{"compound": "the reaction SiF2CH3* → CH3* + SiF2* on Si/Ti-terminated C54-TiSi2(131) (axes a < b < c)", "method": "rev-vdW-DF2", "d(C–Si) at the transition state for the bond being cleaved [Å]": 3.55, "magnitude of the imaginary vibrational wavenumber at the saddle point, slab kept rigid [1/cm]": 85, "net atomic Bader charges summed over the adsorbate in the transition state [e]": -0.94, "change in forward activation energy on including zero-point energy [eV]": -0.08}
{"compound": "cubic Sc2O3", "space_group": "Ia-3, cubic", "system": "missing Sc atom (VSc), Sc site type: 6 × O at mean 2.12 Å, spin polarization 0 μB at q = +1 and 1 μB at q = 0", "method": "HISS", "remark": "the spin is unsure; may be a broken-symmetry spin state; such values missed their lab check", "E_em for electron capture at q = +1 (vertical, if radiative) [eV]": 3.72, "vertical absorption energy for exciting an electron from the defect at charge 0 to the conduction band [eV]": 6.52, "vertical transition energy for radiative hole capture, initial charge state 0 [eV]": 0.14, "vertical photoionization energy for hole emission from charge state +1 [eV]": 2.93}
{"compound": "BeTe", "space_group": "F-43m, cubic", "system": "under uniaxial tension along [111], all other stress components relaxed", "method": "DFT (r2SCAN)", "tensile Cauchy stress σ at a strain of 1% [GPa]": 1.19, "tensile Cauchy stress σ at a strain of 2.5% [GPa]": 2.88, "tensile Cauchy stress σ at a strain of 5% [GPa]": 5.44, "tensile Cauchy stress σ at a strain of 7.5% [GPa]": 7.56, "tensile Cauchy stress σ at a strain of 10% [GPa]": 9.08, "tensile Cauchy stress σ at a strain of 12.5% [GPa]": 9.76}
{"compound": "a-InGaZnO (In:Ga:Zn = 4:1:1)", "system": "In atom (bonded to 6 O; 2.85 Å from the defect) at interstitial H (charge -1; as a hydroxyl; nearest metals Ga at 2.4 Å, In at 2.7 Å, In at 2.7 Å, In at 2.9 Å and In at 3.1 Å)", "method": "DFT (r2SCAN)", "remark": "not checked against measurements; a learned potential made the glass; metals trap two of the electrons, and in HSE06 such forms are almost never as stable as charge +1; includes a lasting rearrangement of the glass; without the cell's charged background, about 0.2 eV higher per unit of positive charge; with the core hole its sign may differ", "initial-state contribution to the In 1s binding energy shift from the average over In atoms in the defect-free film [eV]": 0.29, "initial-state In 1s core-level binding energy shift relative to the same atom in the defect-free structure [eV]": 0.04}
{"compound": "monoclinic ZrO2", "space_group": "P21/c", "system": "Co on Zr's site, charge -1, spin 2, about C1 symmetry, nucleus: O with 3 Zr at 2.11 to 2.21 Å and 1 Co at 2.33 Å, 2.33 Å from the atom with the most spin", "method": "hybrid DFT (HSE06)", "isotropic hyperfine parameter a for ¹⁷O [MHz]": -7.30, "axial component of the ¹⁷O hyperfine tensor, (A∥ − A_iso)/2 [MHz]": -2.32, "¹⁷O quadrupolar coupling constant C_Q [MHz]": -1.26, "quadrupolar asymmetry parameter η_Q": 0.31, "Voronoi atomic spin population ρ [electrons]": 0.042, "N_s↑ − N_s↓ in the atom's PAW sphere [electrons]": 0.004}
{"compound": "hydroxylated monoclinic HfO2(-111), with 2.3 terminal OH and 2.3 bridging OH per nm²", "system": "reaction O-H* + GaCl3 → O-GaCl2* + HCl (first ligand exchange), 1.31 nm² cell", "method": "r2SCAN+rVV10", "length of the new gallium–oxygen bond in the reaction product [Å]": 1.82}
{"compound": "SiH2ClOH + H2O → SiH2(OH)2 + HCl (gas-phase protonolysis)", "method": "ωB97M-V//ωB97X-D3(BJ)", "Eckart tunneling coefficient of the highest-lying transition state at 100 °C": 1, "Eckart tunneling coefficient of the highest-lying transition state at 200 °C": 1, "Eckart tunneling coefficient of the highest-lying transition state at 300 °C": 1, "Eckart tunneling coefficient of the highest-lying transition state at 400 °C": 1}
{"compound": "short-circuited Ru(0001)/ZrO2(111)/Ru(0001) capacitor with a polar Pca2_1 film", "system": "6 cation planes thick, hcp Ru strained to fit the film, abrupt single-domain model, polarization counted from cubic fluorite, with 1 O removed for each outermost cation at its top interface, at the bottom electrode", "method": "PBEsol with a finer k-mesh on r2SCAN+rVV10 geometries", "remark": "the same calculation in r2SCAN+rVV10 missed its lab check; includes any change in the interface's bonding", "change in electron Schottky barrier height on polarization reversal (P away from minus toward the electrode) [eV]": -0.25}
{"compound": "missing As atom near the Al2O3/In0.5Ga0.5As(001) interface, As-terminated on the In0.5Ga0.5As side", "system": "1.1 Å into the In0.5Ga0.5As from interface 1, the upper As-terminated (001) face of In0.5Ga0.5As against Al2O3, at a site bonded to 1 Al + 1 Ga + 1 In", "method": "DFT (r2SCAN)", "remark": "one site in one model; not converged with the cell's size; the same calculation in HSE06 missed its lab check", "Hubbard U of the defect level, U_eff, with q = +2 as the middle charge state [eV]": -0.66}
{"compound": "single N2 molecule in an interstitial position in amorphous 1:2 Ga-Zn oxide", "system": "at a void-edge site hosting molecular N2 at q = 0, one N coordinated to Zn at 2.42 Å, the other not metal-coordinated, E_F = E_C, N2 gas reference", "method": "HSE06 (relaxed in HSE06)", "remark": "a learned potential made the glass; not checked against measurements; without dispersion; one site in one model", "formation energy in charge state 0 [eV]": 0.97}
{"compound": "dissociation SiH2I2* → SiHI2* + H* on the Ni-terminated δ-Ni2Si(100) surface (axis setting b < a < c) precovered with 22.9 Ni atoms per nm²", "system": "supercell area of 1.05 nm²", "method": "optB88-vdW//rev-vdW-DF2", "remark": "not checked against measurements; it may split as it lands; an adsorbed state may be short-lived", "reaction energy with each species adsorbed separately [eV]": -1.63}
{"compound": "a-Ga-Zn-O (cation ratio Ga:Zn = 5:1)", "system": "Zn atom (neighbours O at 1.88, 1.91, 2.01 and 2.31 Å; nearest metal Ga at 2.89 Å; 2.7 Å from the defect) at interstitial H (charge +1; as a hydroxyl; nearest metals Ga at 2.4 Å, Ga at 2.4 Å, Ga at 2.6 Å, Zn at 2.7 Å and Zn at 3.1 Å)", "method": "r2SCAN ΔSCF", "remark": "not checked against measurements; a learned potential made the glass; without the cell's charged background, about 0.2 eV higher per unit of positive charge", "Zn 2p chemical shift in binding energy, referenced to the average of all Zn sites in the defect-free film [eV]": 0.66}
{"compound": "aqueous cleavage of the Ti-N bond of Ti(NH2)3-NHTi(NH2)3 (a cluster model of a nitrogen-rich nitride of Ti) by H2O2 (keeping its O-O bond)", "system": "3 added explicit waters, c(etchant) = 1 mol/L, via initial addition of the new group to the metal", "method": "PBE0-D3(BJ)/SMD//B3LYP-D4", "remark": "this method missed its lab check; includes the metal's uptake of water; the metal may hold too few waters; forms with a further bridge, which can be much lower, were left out", "G(TS4) − G(separated reactants) for Ti-N cleavage at 25 °C [kJ/mol]": -419.9}
{"compound": "rutile TiO2", "space_group": "P42/mnm", "system": "Cr on Ti's site, net spin 0 μB at charge +2 and 1 μB at charge +1", "method": "HISS", "remark": "a lower electronic state was found; depends on the cell's size; such values missed their lab check", "spectral width of the emission at T = 0 K (e⁻ capture, initial q = +2) [eV]": 0.52}
{"compound": "metal-ferroelectric-metal stack of (111)-oriented Pca2_1 Hf0.5Zr0.5O2 and Ir(111) electrodes at zero bias", "system": "6 cation planes thick, ordered alloy, fcc Ir strained to fit the film, abrupt single-domain model, polarization counted from cubic fluorite, with 1 O added for each outermost cation at its top interface, at the bottom electrode", "method": "TASK on r2SCAN+rVV10 geometries", "remark": "the same calculation in r2SCAN+rVV10 missed its lab check; includes any change in the interface's bonding", "change in electron Schottky barrier height on polarization reversal (P away from minus toward the electrode) [eV]": -0.12}
{"compound": "thermal ALD of CuAl2 on Al-terminated θ-CuAl2(001) from Cu(P(CH3)3)Cp, then Al(CH3)3", "system": "doses: 10 Pa for 2 s then 100 Pa for 10 s, with 5 s purges", "method": "a mean-field microkinetic model on RPBE//rev-vdW-DF2 (worse than guessing on published processes)", "remark": "this model missed its lab check; the precursor already loosens a ligand as it lands; the model has no sink for the precursor's carbon, so any that stays limits growth; saturation is unsure, as dense layers rebuild the surface; growth, with solid C favoured; the co-reactant alone keeps depositing its own metal; not yet steady", "net Al atom uptake per ALD cycle at 400 °C [atoms/nm²]": 1.6, "net Cu atom uptake per ALD cycle at 400 °C [atoms/nm²]": 0.65}
{"compound": "Mo3Al", "space_group": "Pm-3n, cubic", "system": "structure type Cr3Si, shear plane (001), shear direction [110], other σ_ij = 0", "method": "DFT (r2SCAN)", "small-strain shear modulus [GPa]": 112}
{"compound": "aqueous Si-O bond cleavage by the H3PO4 + H3O⁺ pair in the silylated oxide or low-k film cluster model Si(CH3)3-OSi(OH)3", "system": "3 extra explicit H2O, [preassociated etchant] = 1 M, direct route, no adduct", "method": "PBE0-D3(BJ)/SMD//B3LYP-D4", "remark": "this method missed its lab check; the change with temperature is unreliable", "log10 of the per-bond transition state theory rate in s⁻¹ at 80 °C with 1 M preformed etchant complex": -4.9, "log10 of the per-bond transition state theory rate in s⁻¹ at 160 °C with 1 M preformed etchant complex": -3.6}
{"compound": "initially clean Ge(100)-p(2×2) (asymmetric dimers) with 3.1 O/nm² added", "system": "recoil ejection of Ge from the surface, kick along the outward normal to the Ge atom, which has 1 Ge-Ge and 3 Ge-O bonds to the surface and is outermost, 1.28 nm² cell at 0 K", "method": "r2SCAN molecular dynamics", "remark": "this method missed its lab check on differences between elements' cohesive energies; may be off, as the trajectory didn't conserve energy well; from the kinematics of one elastic head-on hit from behind, so not a sputtering threshold", "incident He ion energy E_i at which T_max reaches the recoil threshold [eV]": 21.3, "incident Ne ion energy E_i at which T_max reaches the recoil threshold [eV]": 6.18, "incident Ar ion energy E_i at which T_max reaches the recoil threshold [eV]": 4.60, "incident Kr ion energy E_i at which T_max reaches the recoil threshold [eV]": 4.23, "incident Xe ion energy E_i at which T_max reaches the recoil threshold [eV]": 4.59, "electron beam energy at the knock-on threshold [keV]": 124}
{"compound": "the reaction (CH3)2NNH2* → CH3N(CH2)NH2* + H* on Ru(0001) precovered with 2.9 tmm per nm²", "system": "1.02 nm² cell, tmm: trimethylenemethane", "method": "rev-vdW-DF2", "remark": "the barrier may be too high, as the path starts above the reactants' lowest state", "d(C–H) at the transition state for the bond being cleaved [Å]": 1.45, "magnitude of the imaginary vibrational wavenumber at the saddle point, slab kept rigid [1/cm]": 862, "net atomic Bader charges summed over the adsorbate in the transition state [e]": -0.03, "change in forward activation energy on including zero-point energy [eV]": -0.14}
{"compound": "4H-SiC (P63mc) with Tl on 1.56% of the C sites (7.6×10²⁰ cm⁻³)", "system": "periodic array of neutral dopants, site beside 4 Si (hexagonal), at the undoped r2SCAN lattice, site symmetry 3m, no spin-orbit coupling", "method": "DFT (r2SCAN)", "remark": "not checked against measurements; another form is close in energy, and other methods may prefer it", "Tl character at the bottom of the conduction band [%]": 2.8, "energy of the minority-spin conduction band edge relative to the majority-spin edge [eV]": 0.011}
{"compound": "bare wurtzite ZnO(10-10)", "system": "reaction AlCl3 → AlCl2* + Cl* (dissociative adsorption), cell area 1.34 nm²", "method": "HSE06-D3(BJ)//r2SCAN+rVV10", "remark": "not checked against measurements", "reactant E_ad (negative for exothermic adsorption) [eV]": -3.87, "reaction energy ΔE (separated reactants → product) [eV]": -3.81, "reaction energy referenced to the separated reactants, for the most favourable site found [eV]": -4.02}
{"compound": "Co hopping along the Ir/TiN coincidence interface (Ir(111) ∥ TiN(111), Ti-terminated)", "system": "16:13 coincidence cell, rotation angle 13.9°, TiN strained by 0.8% and 0.8%", "method": "DFT (r2SCAN)", "remark": "this method missed its lab check; an idealized interface", "Arrhenius activation energy for diffusion along [-101], including any point-defect formation term [eV]": 3.85, "Arrhenius activation energy for diffusion along [1-21], including any point-defect formation term [eV]": 3.85, "activation energy in the easiest direction minus the bulk value [eV]": -0.21, "difference between grain-boundary and bulk activation energies plus segregation energy (lowest-barrier direction) [eV]": -0.32}
{"compound": "VAl3", "space_group": "I4/mmm, tetragonal", "system": "D0₂₂, (010)[100] shear, other stress components relaxed", "method": "DFT (r2SCAN)", "Al–Al distance for the most elongated Al–Al neighbor pair under 17.5% shear strain [Å]": 2.937, "Al–Al distance for the most elongated Al–Al neighbor pair under 21% shear strain [Å]": 3.006, "Al–Al distance for the most elongated Al–Al neighbor pair under 24.5% shear strain [Å]": 3.077, "Al–Al distance for the most elongated Al–Al neighbor pair under 28% shear strain [Å]": 3.149, "Al–Al distance for the most elongated Al–Al neighbor pair under 31.5% shear strain [Å]": 3.221}
{"compound": "BAs (F-43m) at a substitutional Si doping level of 5.7×10²⁰ cm⁻³ (B-site dopant fraction x = 1.56%)", "system": "regularly spaced neutral dopants, constrained to the pristine r2SCAN cell, no SO coupling", "method": "HSE06 on r2SCAN geometries", "remark": "not checked against measurements", "Fermi level relative to the conduction band minimum [eV]": 0.198}
{"compound": "3C-SiC", "space_group": "F-43m, cubic", "system": "Zr in an interstitial position (Zr_i), at the lowest point of the migration energy curve", "method": "hybrid DFT (HSE06)", "remark": "a rival form or path lies close; not checked against measurements", "algebraically smallest eigenvalue of P_ij, the elastic dipole tensor, in the +2 charge state with E_F at the valence-band edge (positive if the crystal expands) [eV]": 21.4, "elastic dipole tensor, middle principal component, q = +2, E_F at VBM, positive if the defect expands the lattice [eV]": 26.6, "largest principal value of the elastic dipole tensor in charge state +2 with the Fermi level at the VBM (positive for lattice expansion) [eV]": 33.6}
{"compound": "wurtzite AlN", "space_group": "P63mc, hexagonal", "system": "complex formed by a native N interstitial and a Sc-on-Al substitution (N_i–Sc_Al), charge +1, spin 1, about Cs symmetry, nucleus: Al with 4 N at 1.84 to 1.91 Å, 2.6 Å from the atom with the most spin, mean of 2 alike", "method": "r2SCAN on HSE06 geometries", "remark": "the isotropic part lacks core polarization", "²⁷Al Fermi contact coupling A_iso [MHz]": 28.1, "b(²⁷Al) = (A_∥ − A_iso)/2 [MHz]": 4.43}
{"compound": "a-Ga-Zn-O (cation ratio Ga:Zn = 1:1)", "system": "Ga atom (with a share of the trapped electrons; neighbours O at 1.85, 1.86 and 1.94 Å; nearest metal Ga at 2.31 Å; 1.98 Å from the defect) at an O vacancy holding one H (charge -1; as H on metal; the missing O was bonded to 2 Ga and 1 Zn; nearest metals Ga at 1.4 Å, Ga at 2.0 Å, Zn at 2.0 Å, Ga at 3.3 Å and Ga at 3.5 Å)", "method": "HSE06 on r2SCAN geometries", "remark": "such values missed their lab check; a learned potential made the glass; metals trap two of the electrons; includes a lasting rearrangement of the glass; the sign means little, as η is near 1", "⁷¹Ga quadrupole coupling constant (C_Q) [MHz]": 25.9, "η_Q": 0.91}
{"compound": "bare a-Al2O3", "system": "Al atom (bonded to 3 Cl, and to 2 O of the surface) of intact adsorbed AlCl3, adsorbate coverage of 0.90 per nm²", "method": "PBEsol ΔSCF on r2SCAN+rVV10 geometries", "remark": "its lab check passed, but had no case like this; one small patch, and a learned potential made the glass; partly dissociated, with a bond stretched by over 18%; its calibration, in a metal, may not carry over; a bond of the surface opens", "Al 2p3/2 core-level binding energy (CLBE, from the surface's pre-adsorption vacuum level, aligned to one measured peak) [eV]": 80.86}
{"compound": "dissociation step *CHCC(O)CHCHCC → *CCCHCHCO + *CHC on the (100) facet of Rh", "method": "harmonic transition-state theory on RPBE//rev-vdW-DF2", "log10 k_fwd (s⁻¹) at 200 °C": 5.3, "log10 k_fwd (s⁻¹) at 300 °C": 6.8, "log10 k_fwd (s⁻¹) at 400 °C": 7.8, "log10 of the site-normalized backward rate constant in s⁻¹ at unit coverages, 300 °C": 2.5}
{"compound": "O_i near the a-SiO2/a-InGaZnO4 interface", "system": "in a-InGaZnO4 4.7 Å from interface 1, nearest neighbours 1 Ga + 1 In + 1 O when q = +2, 2 Ga + 2 In when q = -2", "method": "hybrid DFT (HSE06)", "remark": "one site in one model; the defect moves or rebonds away from this site", "net spin magnetic moment in charge state 0 [Bohr magnetons]": 0.00, "d_min of the O atom (bond to Ga, q = 0) [Å]": 1.809, "IAO atomic charge of O for the defect in charge state 0 [e]": -0.95}
{"compound": "zinc-blende GaAs", "space_group": "F-43m", "system": "F on As's site, net spin 1 μB at charge +1 and 0 μB at charge 0", "method": "HISS", "remark": "one charge is never the lowest (negative U); it has rearranged away from the named sites; such values missed their lab check", "reorganization energy in charge state 0, from the optimized geometry of charge state +1 [eV]": 0.84}